Simulation summary

ZnWF$_{6}$ [No. 148] / MVS / density of electronic states g(E) within roughly 0.2 eV on either side of the Fermi level 1.239 states/eV per atom